Computed values

Formula	Case	Theory	Remark	ICOHP(F-C), mean for added F bonded to 1 C [eV]	Mean F-C bond order (ICOBI) for added F bonded to 1 C
initially bare diamond(100), with symmetric dimers (2×1), after adsorbing 11.9 HF per nm²	1.01 nm² cell	r²SCAN+rVV10	from a provisional projection; r2SCAN+rVV10's magnetism here may be an artefact	-11.69	0.86